Task: estimate the LAK result for MoP [P-6m2] (r2SCAN structure).
Answer: specific Sharvin conductance, (0001) plane 0.726 ×10¹⁵ S/m², specific Sharvin conductance, (10-10) plane 0.579 ×10¹⁵ S/m², specific Sharvin conductance, (11-20) plane 0.584 ×10¹⁵ S/m² and specific Sharvin conductance, (10-11) plane 0.670 ×10¹⁵ S/m²

Q: What does HSE06 ΔSCF on r²SCAN+rVV10 geometries give for a surface O atom (bonded to 5 Al; 2.2 Å below the adsorbate-free surface's top heavy atom; one of 2 alike) beside reacted AlMe3 (split into CH3Al (on O) and 2 × CH3 (on Al)) on bare α-Al2O3(0001) (coverage 0.73 per nm²) (remark: its lab check passed, but had no case like this; other products may be lower)?
A: The O 1s BE (vs. E_vac of the adsorbate-free surface, one-point calibration to experiment) is 535.63 eV and the binding energy offset of the oxygen 1s photoemission peak from the substrate's own peak is 0.39 eV.

Q: What does rev-vdW-DF2 give for SiF* on Rh(211) (periodic surface cell of 1.07 square nanometres) (remark: the surface itself rearranges; at best metastable in rev-vdW-DF2; a forced packing, past saturation)?
A: The work function at an adsorbate density of 13.1 nm⁻² is 6.54 eV and the adsorbate Bader charge, averaged over the adlayer, at 13.1 adsorbates/nm² is 0.67 e.

Task: estimate the r²SCAN with a full core hole result for an O atom (neighbours Ga at 1.83 Å (which has 4 O), In at 2.11 Å (6 O), In at 2.18 Å (6 O), In at 2.27 Å (6 O)) in InGaZnO4 with an amorphous structure (defect-free, melt-quenched sample 5, broadened by 1 eV, energy scale aligned to the experimental peak of ZnO) (remark: not checked against measurements; a learned potential made the glass).
Answer: cross section at the 1st of 2 maxima in the O K-edge NEXAFS spectrum 0.98 Mb and σ_peak (O K-edge, 2nd of 2 peaks) 1.01 Mb

Task: estimate the r²SCAN+rVV10 result for a freestanding (100)-oriented monoclinic Hf0.5Zr0.5O2 (P21/c) thin film with a thickness of 6 cation layers (Hf and Zr ordered on alternate planes, bare slab biaxially strained by +3%) (remark: not checked against measurements; the k-mesh can miss a band edge).
Answer: EA (bulk band edge, mean of both faces) 3.74 eV

Task: estimate the r²SCAN with HSE06 band edges result for carbon at the oxygen position (C_O) in anatase TiO2 [I4_1/amd] (remark: a charge may not be stable; an unsure finite-size correction; the host's gap is unsure).
Answer: trap level Et − Ev (6+/4+) 2.91 eV and trap depth Ec − Et (6+/4+) 0.72 eV

Q: What does DFT-PBEsol give for a single Cu adatom on Cu(111) with a 3:1 Cu:Al mixed surface layer (remark: the same calculation in r2SCAN+rVV10 missed its lab check on metal adatoms; the added element's arrangement is assumed)?
A: The adatom adsorption energy, E_ads = E(slab+atom) − E(slab) − E(atom) is -3.153 eV.

Task: estimate the HSE06 on r²SCAN geometries result for a Zn atom (bonded to 4 O; 2.80 Å from the defect) at interstitial H (charge +1; as a hydroxyl; nearest metals Ga at 2.4 Å, In at 2.4 Å, In at 2.7 Å, Zn at 2.8 Å and Zn at 3.0 Å) in amorphous oxide with a metal composition of In:Ga:Zn = 2:1:2 (remark: such values missed their lab check; a learned potential made the glass).
Answer: ⁶⁷Zn quadrupolar coupling constant C_Q -13.5 MHz

Q: What does ωB97M-V//ωB97X-D3(BJ) give for F atom loss from gas-phase CoF(NH2)⁻ to give Co(NH2)⁻ (remark: not checked against measurements)?
A: The fragmentation energy at 0 K is 5.94 eV.

Task: estimate the r²SCAN+rVV10 result for the reaction Si3H8(g) → SiH(SiH3)2* + H* (dissociative adsorption) at the two atoms of one dimer (bare Ge and bare Ge) on clean Si(001)-(2×1) surface (2.36 nm² simulation cell).
Answer: change in activation energy on including ZPE, with the adsorbed state as the initial state -0.03 eV, ZPE contribution to the saddle-point energy relative to the separated reactants -0.03 eV, change in zero-point energy on adsorption, before reaction 0.00 eV and zero-point correction to ΔE_rxn, from the separated reactants to the product 0.00 eV

Q: What does dielectric-dependent range-separated hybrid r²SCAN give for Ge on S's site in free-standing monolayer 1T-HfS2 (remark: such values missed their lab check)?
A: The trap level Et − Ev (0/-) is 2.23 eV, the trap depth Ec − Et (0/-) is 0.83 eV, the vacuum-aligned ε(0/-1) is -5.27 eV, the trap level Et − Ev (-/2-) is 2.59 eV, the trap depth Ec − Et (-/2-) is 0.46 eV and the vacuum-aligned ε(-1/-2) is -4.90 eV.

Q: What does ωB97M-V/SMD//B3LYP-D4 give for the aqueous cleavage of the In-O bond of In(OH)2(H2O)-OZn(OH)(H2O)2 (a cluster model of an oxide of In, Ga, Zn or Sn, such as IGZO or ITO) by H3PO4 (3 further explicit waters, etchant at 1 mol/L, a path on which the metal first binds the new group) (remark: this method missed its lab check; includes the metal's uptake of water; the metal may hold too few waters; forms with a further bridge, which can be much lower, were left out)?
A: The G(reactant complex) − G(separated reactants) at 25 °C is -46.2 kJ mol⁻¹, the first transition-state free energy referenced to the reactants at infinite separation (indium–oxygen bond formation, 25 °C) is -23.4 kJ mol⁻¹, the ΔG of the first intermediate (bond unbroken, new non-aqua ligand on the metal) vs. separated reactants at 25 °C is -69.2 kJ mol⁻¹, the relative free energy of the bond-intact second intermediate bearing a new non-aqua ligand on the metal (25 °C, sum of isolated reactants set to zero) is -53.6 kJ mol⁻¹, the G_rel of the 3rd TS (In-O bond-breaking step, T = 25 °C, zero at isolated reactants) is -43.5 kJ mol⁻¹ and the relative free energy of the product complex (PC) at 25 °C, with the sum of the isolated reactants set to zero is -54.3 kJ mol⁻¹.

Q: What does ωB97M-V/SMD//B3LYP-D4 give for the second transition state in the aqueous cleavage of the B-O bond of B(OH)2-OSi(OH)3 (a cluster model of borosilicate glass) by HF with HCl (3 further explicit waters, etchant at 1 mol/L, its parts already together, associative path; at this point: H transfer)?
A: The Wiberg bond order between the central B and the leaving O is 0.61, the intrinsic atomic orbital (IAO) charge on the B center is 0.97 e and the leaving O atom charge (IAO) is -0.81 e.

Q: What does TASK on r²SCAN geometries give for 4H-SiC:Ga (P63mc, [Ga] = 3.0×10²¹ cm⁻³, 6.25% of Si sites) (r2SCAN cell dimensions of the dopant-free crystal, periodic neutral dopants, h site 4-fold coordinated by C, local point group 3m, spin-orbit effects excluded) (remark: not checked against measurements; another form is close in energy, and other methods may prefer it; its carriers are neither clearly free nor bound; the valence band edge is ill-defined)?
A: The Ev(doped) − Ev(undoped) for the lowest sublevel of the split edge is -0.356 eV, the SW of the lowest VBM sublevel is 32 %, the doping-induced shift of the second-lowest VBM-derived level is 0.354 eV and the spectral weight of the second-lowest sublevel of the split valence band edge is 64 %.

Q: What does ωB97M-V//PBE0-D3(BJ) give for the gas-phase reaction Pt(dmap)2 → Pt(dmap) + dmap (dmap: 1-dimethylamino-2-propoxo) (remark: not checked against measurements; unsure, as CCSD(T) disagrees)?
A: The bond dissociation enthalpy, ΔH_298 is 516.4 kJ mol⁻¹, the reaction Gibbs free energy at 298 K and 1 bar is 440 kJ mol⁻¹, the reaction Gibbs free energy at 500 K and 1 bar is 387 kJ mol⁻¹ and the reaction Gibbs free energy at 700 K and 1 bar is 334 kJ mol⁻¹.

Q: What does PBEsol (partly with r²SCAN force constants) + T-matrix and Boltzmann transport give for iodine at the phosphorus position (I_P) in InP (q = +2, defect density 1×10²⁰ cm⁻³, without phonon-carrier scattering) (remark: the same calculation in r2SCAN missed its lab check on dopants that give free carriers; the defect's scattering is probably a little low)?
A: The thermal conductivity (lattice part, 200 K) is 22.8 W/m·K, the thermal conductivity (lattice part, 400 K) is 13.0 W/m·K and the thermal conductivity (lattice part, 600 K) is 9.07 W/m·K.

Q: What does RPBE//rev-vdW-DF2 give for CF3C(O)O on Ir(211) (remark: the same calculation in rev-vdW-DF2 missed its lab check)?
A: The formation energy referenced to gas-phase H2O, CH4, HF and H2 is 4.40 eV.

Q: What does DFT-HSE06 give for Ge on Si's site next to interstitial C in diamond cubic Si [Fd-3m] (charge -1, spin 1/2, about Cs symmetry, nucleus: Si with 1 C at 1.76 Å and 2 Si at 2.28 Å, with the most spin)?
A: The site spin magnetisation (Voronoi-cell integration) is 0.392 electrons, the l = 0 projected spin population in the atom's PAW sphere is 0.016 electrons, the integrated p spin density inside the atomic PAW sphere is 0.129 electrons and the atomic d spin population ρd (PAW sphere) is 0.002 electrons.

Q: What does scalar-relativistic ωB97M-V give for an isolated F⁰–I⁰ atom pair (lowest electronic state found, head-on collision, vs. center-of-mass energy) (remark: not checked against measurements)?
A: The distance of closest approach r0 at E = 1000 eV is 0.4891 angstrom and the distance of closest approach r0 at E = 3000 eV is 0.3217 angstrom.

Task: estimate the RPBE//r²SCAN+rVV10 result for a full inhibitor layer of imidazole (bound by imidazole → C3H3N2* + ½ H2) on W(110) (clean surface) (1.48 nm² supercell, coverage of 6.1 molecules/nm²) (remark: r2SCAN+rVV10 missed its lab check on layers' densities and losses).
Answer: average energy change of the reaction per molecule -0.30 eV and reaction energy for re-adsorption of the most weakly bound molecule 0.66 eV

Task: estimate the r²SCAN-D4//ωB97X-D3(BJ) result for the gas-phase dissociative electron attachment e⁻ + CHF2OCH3 → CH3OCHF⁻ (rearranged) + F (parent molecule: difluoromethyl methyl ether) (remark: not checked against measurements).
Answer: thermochemical threshold at 0 K 2.25 eV

Q: What does DD-r²SCAN give for manganese at the hafnium position (Mn_Hf) in monoclinic HfO2 [P2_1/c] (M_tot = 3 μ_B at q = 0, M_tot = 4 μ_B at q = -1) (remark: the host also self-traps holes; from an extrapolated curve; such barriers missed their lab check, and real ones can be far lower)?
A: The classical barrier for hole capture at charge state -1 (configuration-coordinate diagram) is 0.27 eV.

Task: estimate the PBE0-D3(BJ) result for gaseous InMe2(NSi2H6) (NSi2H6: disilylamido).
Answer: molecular dipole moment 2.90 D, ε_HOMO -7.08 eV, computed HOMO–LUMO gap 5.97 eV, ZPE 333.2 kJ mol⁻¹, standard entropy S° at 298 K 471 J/(mol K) and harmonic vibrational frequency of the most intense IR band 967 1/cm

Q: What does r²SCAN+rVV10 give for a full inhibitor layer of acetone (bound by acetone → C3H5O* + ½ H2) on Mo(110) (clean surface) (1.54 nm² supercell, coverage of 4.6 molecules/nm²)?
A: The ⟨d(C–Mo)⟩ for bonds to the surface is 2.35 angstrom, the ⟨d(O–Mo)⟩ for bonds to the surface is 2.17 angstrom, the mean Bader charge summed over the atoms of a molecule's largest adsorbed fragment is -1.16 e and the change in the surface-normal dipole moment per cell compared with the uninhibited surface, positive if its positive end is on the vacuum side is 1.27 e Å.